Simulation summary

DFT (r2SCAN) predicts that HfZr<sub>3</sub>O<sub>8</sub> (space group P1) has a Fröhlich-model mass m* of valence-band holes of 2.3 mₑ and an electron Fröhlich mass of 2.6 mₑ. DFT (r2SCAN) predicts that Li2In2SiS6 (space group Cc) has a Fröhlich-model mass m* of valence-band holes of 1.2 mₑ and an electron Fröhlich mass of 0.42 mₑ. DFT (r2SCAN) predicts that MgGaAlTe3Se (space group P1) has a Fröhlich-model mass m* of valence-band holes of 0.93 mₑ and an electron Fröhlich mass of 0.39 mₑ. DFT (r2SCAN) predicts that SiB<sub>3</sub> (space group Imma) has a Fröhlich-model mass m* of valence-band holes of 0.83 mₑ and an electron Fröhlich mass of 0.53 mₑ. DFT (r2SCAN) predicts that Na<sub>3</sub>In(PO<sub>4</sub>)<sub>2</sub> (space group C2/m) has a Fröhlich-model mass m* of valence-band holes of 2.3 mₑ and an electron Fröhlich mass of 0.54 mₑ. DFT (r2SCAN) predicts that wurtzstannite Cu<sub>2</sub>HgGeS<sub>4</sub> has a Fröhlich-model mass m* of valence-band holes of 0.78 mₑ and an electron Fröhlich mass of 0.095 mₑ. DFT (r2SCAN) gives Tm2MgSe4 (space group Fd-3m) a Fröhlich-model mass m* of valence-band holes of 0.82 mₑ and an electron Fröhlich mass of 0.38 mₑ. DFT (r2SCAN) predicts that Ag<sub>2</sub>In<sub>2</sub>Te<sub>3</sub>S (space group C2) has a Fröhlich-model mass m* of valence-band holes of 0.34 mₑ and an electron Fröhlich mass of 0.081 mₑ. DFT (r2SCAN) predicts that Ba<sub>2</sub>ZnWO<sub>6</sub> (space group Fm-3m) has a Fröhlich-model mass m* of valence-band holes of 1.2 mₑ and an electron Fröhlich mass of 1.7 mₑ. DFT (r2SCAN) predicts that MgInAlF<sub>6</sub> (space group P312) has a Fröhlich-model mass m* of valence-band holes of 1.6 mₑ and an electron Fröhlich mass of 0.92 mₑ. DFT (r2SCAN) predicts that HfZrO<sub>4</sub> (space group Cmmm) has a Fröhlich-model mass m* of valence-band holes of 2.0 mₑ and an electron Fröhlich mass of 1.2 mₑ. DFT (r2SCAN) predicts that Ca<sub>2</sub>TiO<sub>4</sub> (space group Pnma) has a Fröhlich-model mass m* of valence-band holes of 4.1 mₑ and an electron Fröhlich mass of 1.2 mₑ. DFT (r2SCAN) gives Zn<sub>2</sub>SnSiAs<sub>4</sub> (space group I-4) a Fröhlich-model mass m* of valence-band holes of 0.34 mₑ and an electron Fröhlich mass of 0.069 mₑ. DFT (r2SCAN) predicts that Al<sub>5</sub>C<sub>3</sub>N (space group P6<sub>3</sub>/mmc) has a Fröhlich-model mass m* of valence-band holes of 2.8 mₑ and an electron Fröhlich mass of 0.39 mₑ. DFT (r2SCAN) predicts that zinc-blende GaN has a Fröhlich-model mass m* of valence-band holes of 0.92 mₑ and an electron Fröhlich mass of 0.18 mₑ. DFT (r2SCAN) predicts that calcite-type GaBO3 (space group R-3c) has a Fröhlich-model mass m* of valence-band holes of 2.3 mₑ and an electron Fröhlich mass of 0.63 mₑ. DFT (r2SCAN) gives beta-MgMoO4 (space group C2/m) a Fröhlich-model mass m* of valence-band holes of 3.8 mₑ and an electron Fröhlich mass of 4.0 mₑ. DFT (r2SCAN) predicts that monoclinic As2Se3 (space group P21/c) has a Fröhlich-model mass m* of valence-band holes of 1.1 mₑ and an electron Fröhlich mass of 0.86 mₑ. DFT (r2SCAN) predicts that B<sub>4</sub>C (space group Cm) has a Fröhlich-model mass m* of valence-band holes of 0.61 mₑ and an electron Fröhlich mass of 1.0 mₑ. DFT (r2SCAN) gives rock-salt CaO (space group Fm-3m) a Fröhlich-model mass m* of valence-band holes of 1.4 mₑ and an electron Fröhlich mass of 0.61 mₑ. DFT (r2SCAN) predicts that 2H-MoSe2 (space group P63/mmc) has a Fröhlich-model mass m* of valence-band holes of 0.93 mₑ and an electron Fröhlich mass of 0.60 mₑ. DFT (r2SCAN) predicts that Na<sub>2</sub>PdC<sub>2</sub> (space group P-3m1) has a Fröhlich-model mass m* of valence-band holes of 1.5 mₑ and an electron Fröhlich mass of 0.26 mₑ. DFT (r2SCAN) gives Ba2ZrTiO6 (space group Fm-3m) a Fröhlich-model mass m* of valence-band holes of 1.9 mₑ and an electron Fröhlich mass of 0.87 mₑ. DFT (r2SCAN) gives Zn<sub>2</sub>SeS (space group P-4m2) a Fröhlich-model mass m* of valence-band holes of 0.64 mₑ and an electron Fröhlich mass of 0.16 mₑ.